Simulation summary

compound & space group & method & Sommerfeld constant γ from r2SCAN [mJ/(mol K²)] \\
\hline
monoclinic Ta$_2$Nb$_4$C$_5$N & C2/m & r²SCAN with the coupling to phonons & 16.61 \\